Computed values

Calculations on magnesium sulfide (space group F-43m) with DD-RSH-CAM yield a calculated largest energy gap near the Fermi level of 5.580 eV and a calculated gap between the highest occupied and lowest unoccupied levels of 5.580 eV.
Calculations on MgPt2Zn2Ga2 (space group R-3m) with HISS yield a mean density of states in a window of roughly ±0.4 eV centred on EF of 0.200 states/eV per atom.